Crystal & Case & Theory & Remark & Result \\
\hline
subsurface N migration toward the (111) surface of Ir & 1.7 N/nm², most stable site at 2.15–4.3 Å depth → most stable site at depth ≤ 2.15 Å & rev-vdW-DF2 & - & overall energy barrier without zero-point correction 2.35 eV; ZPE correction to the activation energy -0.03 eV; preexponential factor A at 300 °C 8.8e+12 s⁻¹ \\
α-cristobalite SiO2(101) with 4.9 single silanols per nm² & reaction O-MoCl4* + AlEt3 → O-MoEtCl3* + AlEt2Cl (ligand swap with a co-reactant; following O-H* + MoCl5 → O-MoCl4* + HCl; the grafted Mo is bonded to one O of the surface), 1.63 nm² cell & RPBE//r2SCAN+rVV10 & not checked against measurements; no saddle was found; the barrier from the intact adsorbed state is unknown & overall reaction barrier, maximum energy rise from any state to a subsequent state, including product desorption 0.00 eV \\